Simulation summary

Calculations on a neutral Hg_Cd center in ordered Cd0.25Hg0.5Zn0.25Te (P-42m) (32-atom cell, from the pure elements) with SOGGA (remark: doubtful: it includes the strain energy of another functional's geometry) yield a defect formation enthalpy ΔH_f of 0.39 eV.
With r²SCAN, we obtain for the (101) facet of In4AgAu (P4/mmm) (11.3 Å film) a surface energy per unit area of 0.65 J/m2.
Calculations on a C_O center (site 3 of 3) in thortveitite-type In2Si2O7 (1 in 28) with rev-vdW-DF2 yield a total magnetic moment per cell of 2 μB and a largest single-site spin moment (m_max) of 0.750 μB.
Calculations on Cl substituting for Se (next to 2 Cd and 2 Hg) in Cd2HgSe2Te (Cm) (1 in 12) with PET-OMat-S (machine-learned potential) yield a substitution energy E_sub of -0.72 eV.
With OFR2, we obtain for a Hg_Ag center in Ag3AsO4 (P-43n) (8.33% Hg) an electronic DOS in a window of about ±0.4 eV centered on the Fermi energy of 0.071 states/eV per atom.
Calculations on the (010) facet of NiPdCa3 (P21/m) (8.3 Å film) with r²SCAN yield an electronic DOS in a window of about ±0.2 eV centered on the Fermi energy of 0.725 states/eV per atom.
Calculations on a Fe_Mn center in MnW2B2 (P4/mbm) (1 in 6) with r2SCAN+rVV10 (remark: not the ground state) yield an electronic DOS in a window of about ±0.4 eV centered on the Fermi energy of 0.345 states/eV per atom, a spin polarization near the Fermi level of -9.19 %, a total magnetic moment per cell of 14.46 μB and a largest single-site spin moment (m_max) of 2.483 μB.
With r²SCAN, we obtain for TlLa5SeS3 (Cm) a density of 6.343 g/cc, a mean nearest-neighbor separation of 2.978 Å, a lattice constant a of 13.60 Å, a b lattice parameter of 6.074 Å, a c-axis lattice parameter of 9.617 Å and a conventional-cell β of 134.9 degrees.
Calculations on the (010) facet of Cu2SiS2Se (Imm2) (22.0 Å film) with PBEsol+D3(BJ) yield an electron affinity χ of 4.24 eV.
Calculations on ordered Ba1.5Sr1.5Sn0.5Ge1.5Pb (C2) with PBEsol yield an enthalpy of formation of -0.63 eV/atom.
Calculations on Sn3Hf2Se10 (C2/m) with MACE-MPA-0 (machine-learned potential) (remark: doubtful: it includes the strain energy of another functional's geometry) yield an enthalpy of formation of -0.71 eV/atom.
With PBEsol, we obtain for the (010) facet of Al2Co3Ti (Cmmm) (18.3 Å film) a magnetic moment of 0.04 μ_B/atom.
With HSE06, we obtain for the (100) facet of Au2Pd5V (I4/mmm) (9.8 Å film) a magnetic moment of 0.23 μ_B/atom.
Calculations on ZnCuPt2 (I4/mmm) with PBEsol yield an electronic DOS in a window of about ±0.4 eV centered on the Fermi energy of 0.438 states/eV per atom.
Calculations on an O_N center (site 1 of 3) in Nb2ZrN3 (P-6m2) (1 in 24) with PBEsol yield an electronic DOS in a window of about ±0.4 eV centered on the Fermi energy of 0.301 states/eV per atom.
With PET-MAD-S 1.6 (machine-learned potential), we obtain for a Mg_In center in Bi2Te3-type In2Te3 (1 in 14) (remark: doubtful: it includes the strain energy of another functional's geometry) a substitution energy E_sub of -0.55 eV.